Simulation summary

With HSE12s, we obtain for Ga₈N₃P₃Sb₂ [Cm] an average DOS within approximately ±0.4 eV of the Fermi level of 0.070 states/eV per atom. With GGA-PBEsol, we obtain for niobium monosulfide (NbS) [P-3m1] an average DOS within approximately ±0.4 eV of the Fermi level of 0.607 states/eV per atom. Calculations on Mo substituting for W (next to 2 S and 4 Se) in TaW3S5Se3 [Pm] (1 in 6) with GFN1-xTB (tight binding) (remark: doubtful: the cells may differ in a second way, such as a distortion that only some of them made, so their differences needn't come from the stated change) yield an average DOS within approximately ±0.4 eV of the Fermi level of 0.276 states/eV per atom. With LDA, we obtain for ZrNbSn2Te7Se [Pm] an average DOS within approximately ±0.4 eV of the Fermi level of 0.456 states/eV per atom. With HSE, we obtain for yttrium-site zirconium (Zr(Y)) in YPtSi [Pnma] (1 out of 8) an average DOS within approximately ±0.4 eV of the Fermi level of 0.302 states/eV per atom. With HISS, we obtain for Fe₃Al₂Si [P6₃/mmc] an average DOS within approximately ±0.4 eV of the Fermi level of 0.236 states/eV per atom, a near-E_F spin polarization of -12.47 % and a maximum local spin moment of 2.430 Bohr magnetons. With HSE, we obtain for lithium-site copper (Cu(Li)) in Li₂MgIn [Fm-3m] (1 out of 16) an average DOS within approximately ±0.4 eV of the Fermi level of 0.246 states/eV per atom. With optB88-vdW, we obtain for La substituting for Y in YZnNiGe2 [I-4m2] (1 in 5) an average DOS within approximately ±0.4 eV of the Fermi level of 0.269 states/eV per atom. Calculations on Mg₂La₃Ga₉ [C2/m] with HSE yield an average DOS within approximately ±0.4 eV of the Fermi level of 0.298 states/eV per atom. Calculations on AlNbCN [P3m1] with OFR2 yield an average DOS within approximately ±0.4 eV of the Fermi level of 0.474 states/eV per atom. Calculations on Ca₂MgAg₄Al₃ [P-4m2] with LDA yield an average DOS within approximately ±0.4 eV of the Fermi level of 0.484 states/eV per atom. Calculations on HfZr3STe7 [P3m1] with r²SCAN+D3(BJ) yield an average DOS within approximately ±0.4 eV of the Fermi level of 0.223 states/eV per atom.